Calculated properties

With PBEsol ΔSCF on r2SCAN+rVV10 geometries, we obtain for a C atom (bonded to 2 H, N and C; one of 2 alike) of gaseous bis(1-dimethylamino-2-propoxo)nickel (Ni(dmap)2) (isolated molecular species) (remark: its lab check passed, but lacked some of these elements) a C 1s ionization potential (IP, relative to vacuum, aligned to one experimental line) of 290.87 eV and a ΔEB(C 1s) relative to C bound to 4 H in CH4(g) of 0.03 eV.
Calculations on a nonpolar o-phase (Pbcn) ZrO2 (100) film with 6 layers of metal ions and vacuum on both sides (indexed in a 5.0 × 5.6 × 5.2 Å basis, double-sided H2O adsorption, 1 per side per 29 Å² cell) with r2SCAN+rVV10 (remark: not checked against measurements; the Pbcn crystal isn't quite a minimum; sensitive to the arrangement of H; the k-mesh can miss a band edge) yield a mean IE of the two faces of 6.92 eV, an electron affinity referenced to the mean vacuum level of the two surfaces of 2.43 eV and a theoretical band gap (counting any surface states) of 4.5 eV.
Calculations on Nb3Si2 in P4/mbm with rev-vdW-DF2 yield a nearest-neighbor Nb-Nb distance of 3.050 Å, a closest Nb-Si contact of 2.593 Å and a nearest-neighbor Si-Si distance of 2.436 Å.
With PBEsol ΔSCF on r2SCAN+rVV10 geometries, we obtain for an S atom (bonded to O and 2 Cl, and to Rh of the surface) of intact adsorbed SOCl2 on bare Rh(111) surface (adsorbed at an areal density of 1.01/nm²) (remark: at best metastable, as a reacted form is lower) a binding energy of the S 2p3/2 photoemission line (zero at the Fermi level, calibrated using one measured line) of 165.25 eV.
Calculations on an In atom (neighbours O at 2.11, 2.13, 2.15, 2.20 and 2.34 Å; nearest metal Ga at 2.96 Å; 2.34 Å from the defect) at an O vacancy (charge +1; the missing O was bonded to 4 In; nearest metals In at 1.9 Å, In at 2.3 Å, In at 2.5 Å, In at 2.7 Å and In at 3.6 Å) in amorphous oxide with a metal composition of In:Ga:Zn = 2:1:1 with LAK on r2SCAN geometries (remark: not checked against measurements; a learned potential made the glass; the isotropic part lacks core polarization; this form is never the stable one in HSE06) yield an isotropic ¹¹⁵In HFCC of 234 MHz, a weakest principal hyperfine coupling to the indium-115 nucleus of 212 MHz, a principal hyperfine parameter Aii of ¹¹⁵In (second largest in magnitude) of 215 MHz and a ¹¹⁵In hyperfine coupling tensor principal component (largest in magnitude) of 274 MHz.
Calculations on a Ga atom (neighbours O at 1.81, 1.83, 1.87 and 1.87 Å; nearest metal Ga at 3.04 Å) in low-density amorphous InGaZnO4 (5.24 g/cm³) (melt-quench model no. 5, without defects) with LAK ΔSCF on r2SCAN geometries (remark: not checked against measurements; a learned potential made the glass) yield a Ga 2p BE shift vs. mean Ga BE of the defect-free film of 0.19 eV.
Calculations on an O atom (bonded to 2 In and 1 Ga; 3.45 Å from the defect) at an O vacancy holding two H (charge +2; as one H on metal and a hydroxyl; the missing O was bonded to 2 In, 1 Ga and 1 Zn; nearest metals Zn at 2.0 Å, Ga at 2.1 Å, In at 2.5 Å, In at 2.9 Å and Ga at 3.2 Å) in amorphous oxide with a metal composition of In:Ga:Zn = 1:2:1 with HSE06 on r2SCAN geometries (remark: such values missed their lab check; a learned potential made the glass) yield a C_Q(¹⁷O) of 5.15 MHz.
Calculations on a surface O atom (bonded to Hf, and to Ta of the adsorbate; 0.2 Å above the adsorbate-free surface's top heavy atom) beside the adsorbed product of the step O-H* + TaCl5 → O-TaCl4* + HCl on hydroxylated monoclinic HfO2(-111), with 2.3 terminal OH and 2.3 bridging OH per nm² (coverage 0.76 per nm²) with HSE06 ΔSCF on r2SCAN+rVV10 geometries (remark: its lab check passed, but had no case like this; the product may have lower forms) yield an O 1s binding energy (referenced to the vacuum level of the adsorbate-free surface, calibrated to one measured line) of 535.60 eV and an O 1s binding energy shift relative to the substrate peak of 0.40 eV.
Calculations on the removal of one surface atom as InH3(g) on H/InP(110) with 5.4 H atoms nm⁻² adsorbed on the originally clean surface (1.47 nm^2 surface supercell) with RPBE//r2SCAN+rVV10 (remark: not checked against measurements; an upper bound) yield an E_removal (easiest site found, any ligands from the surface) of 3.00 eV.
Calculations on the bimolecular gas-phase exchange PtF6 + Si2H6 → PtHF5 + SiH3SiH2F with ωB97X-D3(BJ) (remark: a species has a lower, rearranged form) yield a new Pt–H bond length in the first product of 1.54 Å, a MBO of the newly formed Pt–H bond in product 1 of 0.87 and a partial atomic charge (Hirshfeld) on Pt in product 1 of 0.90 e.
Calculations on iPrOH adsorbed on bare W(110) (coverage 0.88 × 10¹⁴ cm⁻², molecular state) with vdW-DF2 yield a shortest O_ads–W_surf bond distance of 2.28 Å.
With r²SCAN, we obtain for gallium oxide in C2/m, no. 12 (beta gallium oxide type, a longest, b shortest, beta = 104 deg, shear loading on (100) parallel to [00-1], all other strains free to relax) a volumetric strain at a shear strain of 21% of 1.1 % and a volumetric strain at a shear strain of 21.9% of 1.5 %.